First-principles data

KSbSn (P3m1) | hybrid DFT (HSE06) | ΔE_f: -0.37 eV/atom